Computed values

| formula | symmetry | case | functional | result | experiment |
|---|---|---|---|---|---|
| Ba2Zn(BO3)2 | R-3m | - | DFT-r2SCAN | net spin moment 0.0 μB per atom | - |
| NbNS | P3m1, no. 156 | - | DFT-HSE06 | calculated direct gap E_g^dir 1.48 eV | - |
| Sc2S3 | Fddd | no spin | DFT-r2SCAN | volume per atom 21 Å^3/atom | - |
| Th2BiON | Cmme, no. 67 | - | r²SCANh | volume per atom 22 Å^3/atom | - |
| α-ThC2 | C2/c, no. 15 | - | r²SCAN+rVV10 | calculated density 9.14 g cm⁻³; energy relative to the most stable decomposition products -66 meV/atom; energy of cohesion 7.69 eV per atom; electronic DOS g(E_F) 0.33 per eV per atom | density = 8.96 g/cm³ (monoclinic), cohesive energy = 7.35 eV per atom (monoclinic, atomization energy from thermochemical data at 298 K) |
| Zn2MgN2 | P-3m1, no. 164 | - | DD-RSH-CAM with spin-orbit coupling | calculated VBM–CBM gap 1.7 eV | - |
| Mn5LiO6 | C222, no. 21 | - | r²SCAN+U | volume per atom 12 Å^3/atom | - |
| Ba2LaSbO6 | R-3 | - | DFT-HSE06 | calculated VBM–CBM gap 5.8 eV | - |